Compound & Symmetry & Case & Theory & Remark & Result & observed \\
\hline
cadmium telluride & #216 & (111)-oriented surface, 18.9 Å thick slab with Cd- and Te-terminated faces, cleaved between planes 2.84 Å apart, relaxed in a (1×1) surface cell & DFT (r2SCAN) & may depend on the slab's thickness & work function (on the side cut with Cd outermost) 3.40 eV; work function (on the side cut with Te outermost) 6.42 eV & - \\
copper & #225 & (111) cleavage with Au replacing Cu atoms at the fracture plane, Au at the cleaved surface after relaxation, Au areal density 4.52 nm⁻², i.e. 1 per 4 in-plane primitive cells, uncharged cell, interlayer spacing 2.06 Å at the cut & DFT (r2SCAN) & - & work function (of the face with Au) 4.99 eV & - \\
Co(0001) with a 0.25 ML oxygen adlayer & - & - & r²SCAN+rVV10 & the added element's arrangement is assumed & work function 5.63 eV & - \\
molybdenum disilicide & #139 & (102)-oriented surface, outer planes as cut: Mo/Si/Si/Mo at depths of 0.0/0.4/0.8/1.2 Å, axes: 3.2 × 3.2 × 7.9 Å & optB88-vdW//rev-vdW-DF2 & not checked against measurements & work function 4.28 eV & MoSi2 (I4/mmm): work function = 4.73 eV \\
zinc sulphide & #216 & (111)-oriented surface, 18.7 Å thick slab with Zn- and S-terminated faces, cleaved between planes 2.34 Å apart, relaxed in a (1×1) surface cell & DFT (r2SCAN) & may depend on the slab's thickness & work function (on the side cut with Zn outermost) 3.01 eV; work function (on the side cut with S outermost) 7.45 eV & - \\
Al & Fm-3m & (211) surface, 15.5 Å slab, relaxed in the 1×1 cell, cut between atomic planes 0.81 Å apart & DFT (r2SCAN) & - & work function 4.16 eV & Al (Fm-3m): work function = 4.3 eV (approximate value) \\
Pd2Si & P-62m & (10-10) surface, outer planes as cut: Pd/Si/Pd/Pd at depths of 0.0/0.4/0.7/1.9 Å & r²SCAN+rVV10//rev-vdW-DF2 & not checked against measurements & work function 4.68 eV & Pd2Si (P-62m): work function = 5.1 eV \\
diplatinum silicide & #139 & (112)-oriented surface, axes: 4.0 × 4.0 × 6.0 Å & r²SCAN+rVV10//rev-vdW-DF2 & not checked against measurements & work function 5.38 eV & Pt2Si (I4/mmm): work function = 5.6 eV (approximate mid-value of reported values) \\
Pt(111) with a quarter monolayer of O & - & - & DFT (PBEsol) & the added element's arrangement is assumed & work function 5.82 eV & - \\
nickel disilicide & - & (331)-oriented surface, fluorite structure, unreconstructed, terrace ending in a whole Si-Ni-Si layer, vicinal to (111), third lowest-energy edge termination in PBEsol at midway chemical potentials, whose least coordinated atom is Si with 4 neighbours, with 1 more Si atom per period than the crystal and its terraces would have & DFT (PBEsol) & not checked against measurements & work function 4.93 eV & - \\
ruthenium aluminide & #221 & (4 4 $\bar{1}$) surface plane, off-axis (110), non-reconstructed, step termination of second-lowest PBEsol energy at midpoint μ, min. coordination 7 at Ru, Al deficiency of 0.5 atoms/period after accounting for bulk and terraces & DFT (PBEsol) & not checked against measurements & work function 4.81 eV & - \\
(211) face of molybdenum & - & - & DFT (PBEsol) & - & work function 4.17 eV & - \\
vanadium disilicide & #180 & (11$\bar{2}$1)-oriented surface, outer planes as cut: VSi2/Si/VSi/VSi2 at depths of 0.0/0.3/0.4/1.8 Å & optB88-vdW//rev-vdW-DF2 & not checked against measurements & work function 4.60 eV & VSi2 (P6222): work function = 3.2 eV (298 K) \\
Al3Ti & I4/mmm & (213) surface, outer planes as cut: Al/Ti/Al/Al at depths of 0.0/0.4/0.7/1.1 Å, axes: 3.8 × 3.8 × 8.6 Å & optB88-vdW//rev-vdW-DF2 & not checked against measurements & work function 4.30 eV & - \\
ZrAl3 & I4/mmm & (110) surface, outer planes as cut: Al2Zr2/Al4/Al2Zr2/Al4 at depths of 0.0/1.4/2.8/4.3 Å, axes: 4.0 × 4.0 × 17.3 Å & optB88-vdW//rev-vdW-DF2 & not checked against measurements & work function 4.08 eV & ZrAl3 (phase not stated): work function = 3.31 eV (1400 K, approximate) \\
dinickel silicide & #62 & (102)-oriented surface, outer planes as cut: Ni/Ni/Ni2/Ni2 at depths of 0.0/0.5/0.9/1.2 Å, axes: 5.0 × 3.7 × 7.0 Å & rev-vdW-DF2 & not checked against measurements & work function 4.81 eV & Ni2Si (Pnma): work function = 4.94 eV \\
platinum silicide & #62 & (111)-oriented surface, outer planes as cut: Si/Pt/Pt/Si at depths of 0.0/0.8/1.1/1.9 Å, axes: 5.7 × 3.6 × 6.0 Å & optB88-vdW//rev-vdW-DF2 & not checked against measurements; the surface reconstructs far from this termination & work function 5.05 eV & PtSi (Pnma): work function = 5.4 eV (300 K) \\
AlPd & #198 & (201)-oriented surface, outer planes as cut: Al/Pd/Pd/Pd at depths of 0.0/0.2/0.4/0.8 Å & RPBE//rev-vdW-DF2 & not checked against measurements & work function 4.27 eV & - \\
CoSi & P213 & (110) surface, outer planes as cut: Co/CoSi/Si/Si at depths of 0.0/0.7/1.2/1.6 Å & optB88-vdW//rev-vdW-DF2 & not checked against measurements & work function 4.75 eV & CoSi (P213): work function = 4.87 eV (polycrystal) \\
two layers of pseudomorphic Ir on Rh(111) & - & - & r²SCAN+rVV10 & the program warned about an electronic state; the slab's magnetism may be an artefact; the added element's arrangement is assumed & work function 5.64 eV & - \\
cobalt disilicide & - & (335)-oriented surface, CaF₂ structure, non-reconstructed, cut off-axis from (111), complete Si–Co–Si sandwich atop each terrace, step-edge termination with the third lowest PBEsol energy midway between the Si-rich and Co-rich limits, fewest neighbors on Co (4), 1 fewer Si per edge repeat than bulk and terraces account for & LDA on rescaled PBEsol geometries & not checked against measurements & work function 4.84 eV & - \\
nickel monoaluminide & #221 & (2 2 $\bar{1}$) surface plane, off-axis (110), non-reconstructed, step termination of second-lowest PBEsol energy at midpoint μ, min. coordination 7 at Ni, Al deficiency of 0.5 atoms/period after accounting for bulk and terraces & r²SCAN+rVV10 on rescaled PBEsol geometries & not checked against measurements & work function 4.74 eV & - \\
rhodium aluminide & #221 & (210)-oriented surface, outer planes as cut: Rh/Al/Rh/Al at depths of 0.0/0.7/1.3/2.0 Å & rev-vdW-DF2 & not checked against measurements & work function 4.58 eV & - \\
AlCu & #12 & (110)-oriented surface, outer planes as cut: Al/Al/Cu/Al at depths of 0.0/0.5/0.9/1.3 Å, axes: 12.1 × 4.1 × 6.9 Å & r²SCAN+rVV10//rev-vdW-DF2 & not checked against measurements & work function 4.54 eV & - \\
Ir(111) with 25% of its top-layer atoms replaced by Ru & - & - & r²SCAN+rVV10 & the added element's arrangement is assumed & work function 5.52 eV & - \\
RhSi & Pnma & (001) surface, outer planes as cut: Rh/Rh/Si/Si at depths of 0.0/0.6/1.5/2.3 Å, axes: 5.6 × 3.1 × 6.4 Å & RPBE//rev-vdW-DF2 & not checked against measurements & work function 4.15 eV & - \\
hafnium monosilicide & #62 & (101)-oriented surface, outer planes as cut: Si/HfSi/Hf/Hf at depths of 0.0/0.4/1.5/1.9 Å, axes: 6.9 × 3.8 × 5.2 Å & rev-vdW-DF2 & not checked against measurements & work function 4.78 eV & - \\
titanium monosilicide & #62 & (110)-oriented surface, outer planes as cut: Si/Ti/Ti/Si at depths of 0.0/0.4/0.9/1.3 Å, axes: 6.5 × 3.6 × 5.0 Å & RPBE//rev-vdW-DF2 & not checked against measurements & work function 4.19 eV & - \\
PtAl2 & Fm-3m & (221) surface, outer planes as cut: Al2/Pt/Al2/Pt at depths of 0.0/0.5/1.0/1.5 Å & rev-vdW-DF2 & not checked against measurements; the surface reconstructs far from this termination & work function 4.29 eV & - \\
Ta(110) with 25% of its top-layer atoms replaced by Bi & - & - & RPBE & the added element's arrangement is assumed & work function 3.83 eV & - \\
titanium disilicide & #70 & (011)-oriented surface, outer planes as cut: Si2/Si2/Ti2/Si2 at depths of 0.0/1.0/2.0/3.0 Å, axes: 4.8 × 8.3 × 8.5 Å & RPBE//rev-vdW-DF2 & not checked against measurements & work function 4.74 eV & TiSi2 (Fddd): work function = 3.95 eV \\
(0001) face of magnesium & - & - & r²SCAN+rVV10 & - & work function 3.96 eV & - \\